First-principles data

DFT-r2SCAN gives ZrCo6Ga5 [Cmmm, orthorhombic] a states at the Fermi level of 0.29 per eV per atom.
DFT-r2SCAN predicts that RbK3(NO3)4 [R32, rhombohedral] has a quadrupole coupling size (K) of 0.471 MHz and a highest NQR line (K) of 0.239 MHz.
DFT-r2SCAN predicts that Ca3Y3Si4 [Amm2] has a states at the Fermi level per eV per atom of its element (Ca 3d) of 0.30, a states at the Fermi level per eV per atom of its element (Y 4d) of 0.65 and a states at the Fermi level per eV per atom of its element (Si 3p) of 0.26.
r²SCAN+rVV10 predicts that Ba4AgAuI2 [P2/m, monoclinic] has a field gradient Vzz (Ag) of -0.94 ×10²¹ V/m² and a field gradient's asymmetry (Ag) of 0.21.
DFT-r2SCAN predicts that Zr2PdGa8 [P4/mmm, tetragonal] has a width of hyperbolic range of 0.00 eV and a mean interband ε2 from 800 to 2500 nm of 48.
DFT-r2SCAN predicts that Sc6Rh2Al [Immm, orthorhombic] has a volume of 20.7 Å³ per atom.
DFT-r2SCAN gives La2Cu4AuSn3 [P-4m2] an energy of formation of -0.50 eV per atom.
DFT-r2SCAN gives PuAsN [Cmcm] a magnetisation of 0.89 T and a spin polarisation at Fermi level of 83 %.
DFT-HSE06 gives Ti2S3 [Cc] a calculated band gap of 0.00 eV.
DFT-r2SCAN predicts that Sc5Zr [Cm, monoclinic] has a nearest neighbours (Sc–Sc) of 3.18 Å and a nearest neighbours (Sc–Zr) of 3.19 Å.
r²SCAN+rVV10 predicts that C10H8O4 [P-1, triclinic] has a mean electron mass of 10.00 electron masses.
DFT-r2SCAN predicts that La2Pd4ZnAs3 [P-4m2] has a reflectance (450 nm) of 41 %, a reflectance (550 nm) of 40 %, a reflectance (633 nm) of 47 % and a reflectance (650 nm) of 47 %.